First-principles data

1. InMn (space group Pm3̄m): r2SCAN meta-GGA (remark: not the ground state) net magnetization 1.83 μB per atom
2. NbTaLi₂O₆ (space group P1): r2SCAN+D3(BJ) static dielectric constant κ 14.3
3. Sc5SbP4 (space group Immm): GGA-PBEsol (remark: without LO-TO splitting) highest phonon wavenumber at q = 0 (without LO–TO splitting) 343 cm^-1
4. GaInSc₄N₆ (space group C2/m): r2SCAN meta-GGA reciprocal of the direction-averaged inverse hole effective mass 0.566 mₑ
5. Ba4AsSbBr2 (space group P2/m): PET-MAD-S 1.6 (machine-learned potential) G_VRH 14.79 GPa, Young's modulus E in the Hill approximation 36.70 GPa, highest Gamma-point phonon wavenumber of the calculated cell 137.5 cm^-1, Hill-averaged Poisson ratio 0.240, aggregate compressional wave velocity VP 3.063 km/s, polycrystalline shear wave velocity 1.791 km/s
6. CoNb₂ (space group I4/mcm): AM05 atomic volume 15.1 Å3/atom
7. FrPb2F5 (space group I4/mmm): HSE06 hybrid DFT (remark: without LO-TO splitting) highest phonon wavenumber at q = 0 (without LO–TO splitting) 284 cm^-1
8. YAg3P (space group P4mm): PBEsol+SOC DOS near EF (about ±0.2 eV) 0.374 states/eV per atom
9. Al₂TaTi (space group Cmmm): PET-OMAD-S (machine-learned potential) (remark: without LO-TO splitting) highest phonon wavenumber at q = 0 (without LO–TO splitting) 332 cm^-1
10. V₂YLaO₈ (space group I4̄): HSE06 hybrid DFT calculated VBM–CBM gap 4.41 eV
11. MgMoN2 (space group P63/mmc), +4.5% shear strain between [0001] and [11-20]: HSE06 hybrid DFT calculated VBM–CBM gap 1.23 eV
12. Zn₂LaBaGe₂ (space group P3̄m1), lattice fixed to that of BaLaZn₂Si₂: r2SCAN meta-GGA basal-plane ρe-ph at 300 K 75.80 μΩ-cm, phonon-limited resistivity along the c axis at 300 K 417.5 μΩ-cm, EPC constant λ 0.442, average distance an electron travels between collisions at 300 K 2.897 nm
13. MgZrCo (space group Cmcm): GGA-PBEsol bulk modulus K 75 GPa
14. PdPtSb2 (space group P-3m1): HSE06 hybrid DFT (remark: doubtful) average vF 7.942 10⁵ m/s
15. SnPbS₂ (space group P6₃mc): HSE06 hybrid DFT calculated minimum direct energy gap 1.958 eV
16. Sc₂CuLiS₄ (space group I4̄2m): DFT-LDA me* 1.19 mₑ
17. ScAu4In (space group Cmmm), on the lattice of YAu4In: HSE06 hybrid DFT DOS near EF (about ±0.2 eV) 0.280 states/eV per atom
18. In₄Co (space group I4/mmm): HSE06 hybrid DFT atomic volume 22.7 Å3/atom
19. GaIn₂Fe₆Ti₃ (space group Immm): DFT-LDA net magnetization 0.21 μB per atom
20. W₄TaMo (space group Cmmm): r2SCAN meta-GGA electron-phonon resistivity at 300 K 5.1 μΩ-cm
21. InAg₂Ni (space group I4/mmm), lattice fixed to that of AuAg₂In: r2SCAN+rVV10 (remark: doubtful) average vF 7.819 10⁵ m/s
22. MgIn2SeS3 (space group P1): r2SCAN meta-GGA enthalpy of formation -1.00 eV/atom
23. pentacopper silicide (Cu₅Si) (space group R32): HSE06 hybrid DFT (remark: without LO-TO splitting) highest phonon wavenumber at q = 0 (without LO–TO splitting) 265 cm^-1
24. BAlAs₂ (space group Pmm2), under biaxial strain of -1.5% in the (001) plane: DD-RSH-CAM calculated VBM–CBM gap 0.88 eV